{"compound": "L12 Pt3Zn", "space_group": "Pm-3m", "method": "DFT-LDA", "electronic density of states near the Fermi level (within about 0.2 eV) [states/eV per atom]": 0.972, "Fermi velocity averaged over the Fermi surface [10⁵ m/s]": 3.817}
{"compound": "PtPd₃Si₄", "space_group": "P4mm", "method": "WC", "electronic density of states near the Fermi level (within about 0.2 eV) [states/eV per atom]": 0.239}
{"compound": "Ba2MnNiO6", "space_group": "P4/mmm", "system": "+1% uniaxial strain along [110], other dimensions held", "method": "DFT (PBE)", "electronic density of states near the Fermi level (within about 0.2 eV) [states/eV per atom]": 0.962, "spin polarization near EF [%]": 1.28, "largest atomic spin magnetic moment [μB]": 2.397, "strain energy per atom [meV/atom]": 0.877, "longitudinal stress in uniaxial tension (+) or compression (−) [GPa]": 2.482}
{"compound": "NiCuZn₂", "space_group": "Pmmm", "system": "-1.2% biaxial strain in the (010) plane", "method": "DFT (PBE)", "electronic density of states near the Fermi level (within about 0.2 eV) [states/eV per atom]": 0.419, "Fermi velocity averaged over the Fermi surface [10⁵ m/s]": 6.449, "strain energy per atom [meV/atom]": 0.694, "average of the two in-plane principal stresses (tension taken as positive) [GPa]": -0.460}